{"formula": "amorphous Si3N4, surface groups: 4.3 NH2/nm² + 4.3 NH/nm²", "case": "reaction Ru(tmm)(CO)3 → Ru(tmm)(CO)2* + CO (Ru(tmm)(CO)3 = tricarbonyl(trimethylenemethane)ruthenium) at a full inhibitor layer of butyltrihydroxysilane (bound by Si(nBu)(OH)3 + NH2* → SiC4H11O3* + NH3; 3.4 per nm²), less one molecule per cell,, 1.16 nm² slab cell, gas phase at 10 Pa", "xc": "transition-state theory on optB88-vdW//r2SCAN+rVV10", "remark": "not checked against measurements; its edge-sharing tetrahedra may be unusually reactive; one patch of a glass that a learned potential made; the reference layer relaxed to a lower form; the slab has a lower form; with estimated vibrations", "log10 of the rate constant of the reaction from the adsorbed state in s⁻¹ (250 °C)": -7.3}
{"formula": "methylated a-SiO2 representing SiOCH, with surface densities of 2.8 nm⁻² for Si-CH3 and 1.4 nm⁻² for OH", "case": "reaction CF3COOH → C2HO2F3(CH3)* (in which the surface's Si-C bond parts, with what it took from the surface in brackets), 1.45 nm² slab cell, gas phase at 10 Pa", "xc": "transition-state theory on HSE06-D3(BJ)//r2SCAN+rVV10", "remark": "r2SCAN+rVV10 missed its lab check on sticking probabilities; one patch of a glass that a learned potential made; the slab may have a lower form; with estimated vibrations", "log10 of the rate constant of the reaction from the adsorbed state in s⁻¹ (250 °C)": -15.6}